a free-standing (0001) film of 10 cation layers cut from layered hexagonal (P63/mmc) ZnO (indices in the a, b, c = 3.4, 3.4, 4.4 Å setting, adsorbate-free) was studied in r²SCAN+rVV10 (remark: not checked against measurements), where its average Bader charge per cation in cation layer 1 from each surface, both sides averaged equals 1.27 e, its average Bader charge per cation in cation layer 2 from each surface, both sides averaged equals 1.29 e, its average Bader charge per cation in cation layer 3 from each surface, both sides averaged equals 1.29 e, its average Bader charge per cation in cation layer 4 from each surface, both sides averaged equals 1.29 e and its average Bader charge per cation in cation layer 5 from each surface, both sides averaged equals 1.29 e.

a free-standing (100) film of 6 cation layers cut from tetragonal (P42/nmc) Hf0.5Zr0.5O2 (indexed on a 3.6 × 3.6 × 5.2 Å cell, Hf and Zr in alternate planes, bare) was studied in r²SCAN+rVV10 (remark: not checked against measurements; the film left that phase as it relaxed, and what it became depends on the search), where its average Bader charge per cation in cation layer 1 from each surface, both sides averaged equals 2.61 e, its average Bader charge per cation in cation layer 2 from each surface, both sides averaged equals 2.64 e and its average Bader charge per cation in cation layer 3 from each surface, both sides averaged equals 2.65 e.

a free-standing (-111) film of 5 cation layers cut from monoclinic (P21/c) ZrO2 (with 3 HCl taken up on each face per 44 Å² cell) was studied in r²SCAN+rVV10 (remark: not checked against measurements), where its average Bader charge per cation in cation layer 1 from each surface, both sides averaged equals 2.65 e, its average Bader charge per cation in cation layer 2 from each surface, both sides averaged equals 2.67 e and its average Bader charge per cation in cation layer 3 from each surface, both sides averaged equals 2.68 e.

Within r²SCAN+rVV10, a free-standing (-101) film of 8 cation layers cut from monoclinic (P21/c) HfO2 (with 2 H2O taken up on each face per 35 Å² cell) (remark: not checked against measurements) is found to have an average Bader charge per cation in cation layer 1 from each surface, both sides averaged of 2.65 e, an average Bader charge per cation in cation layer 2 from each surface, both sides averaged of 2.65 e, an average Bader charge per cation in cation layer 3 from each surface, both sides averaged of 2.65 e and an average Bader charge per cation in cation layer 4 from each surface, both sides averaged of 2.65 e.

Within r²SCAN+rVV10, a cubic MgO (100) slab model (rock salt, Fm-3m, 8 cation layers, no substrate) (2×2 cell, with 1 × (3 O replaced by 2 N) on each face per 35 Å² cell) (remark: not checked against measurements) is found to have an average Bader charge per cation in cation layer 1 from each surface, both sides averaged of 1.61 e, an average Bader charge per cation in cation layer 2 from each surface, both sides averaged of 1.66 e, an average Bader charge per cation in cation layer 3 from each surface, both sides averaged of 1.67 e and an average Bader charge per cation in cation layer 4 from each surface, both sides averaged of 1.67 e.

Within r²SCAN+rVV10, a free-standing (001) film of 6 cation layers cut from brookite (Pbca) TiO2 (indexed on a 9.2 × 5.4 × 5.1 Å cell, in-plane lattice relaxed, with areas as cut, bare) (remark: not checked against measurements) is found to have an average Bader charge per cation in cation layer 1 from each surface, both sides averaged of 2.24 e, an average Bader charge per cation in cation layer 2 from each surface, both sides averaged of 2.33 e and an average Bader charge per cation in cation layer 3 from each surface, both sides averaged of 2.35 e.

a free-standing β-Ga₂O₃ (001) slab (C2/m phase) with 6 cation layers (indexed on a 12.2 × 3.0 × 5.8 Å cell, 2×1 cell, with 2 × (O replaced by NH) on each face per 37 Å² cell) was studied in r²SCAN+rVV10 (remark: not checked against measurements), where its average Bader charge per cation in cation layer 1 from each surface, both sides averaged equals 1.81 e, its average Bader charge per cation in cation layer 2 from each surface, both sides averaged equals 1.94 e and its average Bader charge per cation in cation layer 3 from each surface, both sides averaged equals 1.95 e.